Simulation summary

HSE run on hexagonal V4N2AsSb (P-6m2) finished: atomic volume = 12.3 Å³/atom
GGA-PBEsol run on tetragonal BaMgGa (P4/nmm) finished: heat of formation = -0.33 eV atom⁻¹
GGA-PBEsol run on Mg2HfZn3 (P4/mmm) finished: bulk modulus K = 73 GPa
r²SCAN run on tetragonal BeCN2 (I-4m2), +2% uniaxial strain along [001], other dimensions held finished: calculated energy band gap = 4.07 eV
mBEEF run on CsKRbLaI6 (R3) finished: heat of formation = -1.84 eV atom⁻¹
r²SCAN run on tetragonal Y2RuMg (P4/mmm) finished: in-plane ρλ product = 23.35 10⁻¹⁶ Ω m², out-of-plane (c-axis) ρλ product = 12.44 10⁻¹⁶ Ω m²
MACE-MPA-0 (machine-learned potential) run on tetragonal Sc3RhNi2 (P4/mmm) (remark: without LO-TO splitting) finished: highest phonon wavenumber at q = 0 (without LO–TO splitting) = 225 cm⁻¹
SevenNet-l3i5 (machine-learned potential) run on anatase-type stannic oxide finished: energy per atom referenced to the Cc structure = -291.5 meV per atom